DFT results

With r²SCAN+rVV10 shifted to the HSE06 gap, we obtain for ZrNBr in Pmmn a n_a(589 nm) of 2.55, a RI at 589 nm (along b) of 2.42 and a c-axis refractive index at 589 nm of 2.20. With r²SCAN+rVV10 shifted to the HSE06 gap, we obtain for trigonal RbErCdBr6 in P-31c a n_o(589 nm) of 1.83 and a c-axis refractive index at 589 nm of 1.81.